formula, space group, system, method, remark, result
Ba8Au5Ag, #82, "neutral Ag-on-Au antisite defect (site 1 of 2), 28-atom host supercell", PBEsol, -, density of states within about 0.4 eV of the Fermi level 0.792 states/eV per atom
Y2SiS, #141, "neutral vacant Y site, 32-atom host supercell", HSEsol, -, density of states within about 0.4 eV of the Fermi level 0.310 states/eV per atom
Zr4CoIrPt2Cu4Al4, #121, -, r2SCAN, -, density of states within about 0.4 eV of the Fermi level 0.507 states/eV per atom; energy of mixing from Zr2IrPtCu2Al2 and Zr2CoPtCu2Al2 in the P-4m2 structure -2.824 meV/atom
HfZr2TaSe8, C2/m, "Sb substituting for Se (site 4 of 4), 1 in 16", LDA, -, density of states within about 0.4 eV of the Fermi level 0.402 states/eV per atom
CaScGa, #129, "Ge on the Ga site, 1 in every 8 substituted", HSE06, "doubtful: the average over energy may be far from the value at the Fermi level itself, and can even change the other way", density of states within about 0.4 eV of the Fermi level 0.311 states/eV per atom
fluorite-type PtIn2, -, -, N12, -, density of states within about 0.4 eV of the Fermi level 0.417 states/eV per atom
Sr2Ir4InGe3, P-4m2, "neutral Ir vacancy (site 2 of 3), 30-atom cell", HSE06, -, density of states within about 0.4 eV of the Fermi level 0.353 states/eV per atom
Sn4S6SeTe, #156, -, LDA, doubtful, density of states within about 0.4 eV of the Fermi level 0.154 states/eV per atom
Ti6VFe2Pt3N3, #12, -, PBEsol, doubtful: it relaxed to a cell whose proportions differ from the given one's by over 8%, density of states within about 0.4 eV of the Fermi level 0.830 states/eV per atom; spin polarisation near the Fermi level 1.46 %; largest spin moment on one atom 0.660 μB; energy of mixing from Ti2VPtN and Ti2FePtN in the P4/mmm structure 0.639 meV/atom
MoRuCoSi3, #160, "vanadium on the Mo site (4-fold site), 1 in every 6 substituted", PBEsol, -, density of states within about 0.4 eV of the Fermi level 0.387 states/eV per atom
TaSn3SSe7, P3m1, "Nb substituting for Ta, 1 in 4", HSEsol, -, density of states within about 0.4 eV of the Fermi level 0.167 states/eV per atom
Y12Ni6Sn, Im-3, "neutral Y vacancy, 38-atom cell", r2SCAN, -, density of states within about 0.4 eV of the Fermi level 0.813 states/eV per atom
CaMg6Zn6, #191, "neutral vacant Mg site (12-fold site), 39-atom host supercell", r2SCAN, -, density of states within about 0.4 eV of the Fermi level 0.330 states/eV per atom
A15 Mo3Sn, Pm-3n, "Bi substituting for Sn, 1 in 8", PBEsol, -, density of states within about 0.4 eV of the Fermi level 0.587 states/eV per atom
NbW3Se7Te, #156, "I on the Se site (site 4 of 7), 1 in every 21 substituted", optB86b-vdW, -, density of states within about 0.4 eV of the Fermi level 0.219 states/eV per atom
SrPt3, #12, "Au on the Pt site (site 2 of 3), 1 in every 27 substituted", PBEsol, -, density of states within about 0.4 eV of the Fermi level 0.570 states/eV per atom
NbMo3Se6Te2, #156, "neutral Se interstitial, 36-atom host supercell", rVV10, -, density of states within about 0.4 eV of the Fermi level 0.292 states/eV per atom
Ni3CuAl4, #47, "Zn on the Al site (next to 8 Ni), 1 in every 16 substituted", HSE06, -, density of states within about 0.4 eV of the Fermi level 0.250 states/eV per atom
Zr3Ta5C8, #8, "neutral O interstitial, 48-atom host supercell", HISS, -, density of states within about 0.4 eV of the Fermi level 0.202 states/eV per atom
B20 PtAl, P213, "Au substituting for Pt, 1 in 32", N12, -, density of states within about 0.4 eV of the Fermi level 0.172 states/eV per atom
B2 PdIn, -, "Nb on the In site, 1 in every 16 substituted", HSEsol, -, density of states within about 0.4 eV of the Fermi level 0.363 states/eV per atom
Ta4MoS3Se7, #8, "I on the S site (site 3 of 3), 1 in every 9 substituted", rVV10, -, density of states within about 0.4 eV of the Fermi level 0.556 states/eV per atom
MoMnGaN, #164, "neutral Mo-on-Mn antisite defect, 32-atom host supercell", r2SCAN, -, density of states within about 0.4 eV of the Fermi level 0.584 states/eV per atom; spin polarisation near the Fermi level -23.63 %; net spin moment of the cell 16.5 μB; largest spin moment on one atom 2.748 μB
MgGa12, #204, "neutral Mg-on-Ga antisite defect, 26-atom host supercell", HSE06, -, density of states within about 0.4 eV of the Fermi level 0.302 states/eV per atom
Sn3WSe8, #164, -, rSCAN, -, density of states within about 0.4 eV of the Fermi level 0.415 states/eV per atom
SnSiGe4C2, #6, -, r2SCAN, doubtful, density of states within about 0.4 eV of the Fermi level 0.256 states/eV per atom
ZrIrPt2, #123, -, r2SCAN+SOC, -, density of states within about 0.4 eV of the Fermi level 0.520 states/eV per atom
TiFeSi, #62, "neutral Fe-on-Si antisite defect, 24-atom host supercell", HSEsol, -, density of states within about 0.4 eV of the Fermi level 0.213 states/eV per atom
In6AsSb5, P-1, "Si substituting for Sb (site 3 of 3), 1 in 10", PBEsol, -, density of states within about 0.4 eV of the Fermi level 0.555 states/eV per atom
Ta3Ir5, #65, "neutral vacant Ir site (site 3 of 3), 32-atom host supercell", PBEsol, -, density of states within about 0.4 eV of the Fermi level 0.692 states/eV per atom
EuPO4, #14, "neutral Eu interstitial, 24-atom host supercell", HSE06, "doubtful: the run may have ended in a false, metastable or unconverged electronic or spin state", density of states within about 0.4 eV of the Fermi level 0.208 states/eV per atom; largest spin moment on one atom 6.571 μB
La4GeAs2, #122, "P on the As site, 1 in every 8 substituted", PBEsol, -, density of states within about 0.4 eV of the Fermi level 0.778 states/eV per atom